First-principles data

gaseous niobium pentafluoride (NbF5), Nb atom (bonded to 5 F), isolated molecule by r2SCAN+rVV10 -> d_min(Nb–F) 1.84 angstrom, distance from Nb to its farthest bonded F neighbor 1.87 angstrom